Task: estimate the HSE06 result for ordered Ga₀.₂₅Al₀.₂₅In₀.₅As (#10) (remark: doubtful: the cell and its end members may not have kept one structure).
Answer: formation energy referenced to the P2/m phases of GaAl₃As₄ and GaIn₃As₄ 22.63 meV per atom